We ran LDA on AlN, layered hexagonal, buckling suppressed by constraint, cation-site dopants Zn (8.33%) and Zr (8.33%) (Al<sub>40</sub>Zn<sub>4</sub>Zr<sub>4</sub>N<sub>48</sub> SQS supercell, one configuration, coherent with wurtzite (0001) at 0% biaxial strain) (remark: not checked against measurements) and found that its lattice constant a is 3.147 Å and its lattice constant c is 4.486 Å. We ran PBEsol on wurtzite ZnO with Sc on 12.5% of the cation sites and compensating vacancies on 6.25% of the cation sites (stress-free, one quasi-random Zn39Sc6O48 cell) and found that its lattice constant a is 3.277 Å and its lattice constant c is 5.121 Å.